Calculated properties

Crystal & Space group & Functional & Result \\
\hline
Ni9Ge & P4/m, No. 83 & PBEsol & modulus of elasticity in shear 89 GPa; E-modulus 235 GPa \\
Hg3Cd4Te6I2 (21-30) & P3m1, No. 156 & r2SCAN+rVV10 & γ_surf 0.29 J/m^2 \\
Cu2Mg4V2O11 & C2/m, No. 12 & HSE06 & calculated smallest direct band-gap energy Eg,dir 1.81 eV; density 3.68 g/cm3; formation energy with respect to competing phases 161 meV per atom \\
YZr4O3N3I4 & Pmm2 & r2SCAN+rVV10 & magnetization M 0.00 Bohr magnetons per atom \\
RuO2 & I4_1/amd, No. 141 & r2SCAN & magnetization M 0.00 Bohr magnetons per atom \\
ZrCo3Rh4 & P4/mmm, No. 123 & r2SCAN & volume 13.9 Å³/atom \\
SrHfSnS5 & P2_1/m, No. 11 & r2SCAN & formation energy -1.47 eV atom⁻¹ \\
KCuNiF6 & F-43m, No. 216 & r2SCAN+U & formation energy -2.24 eV atom⁻¹ \\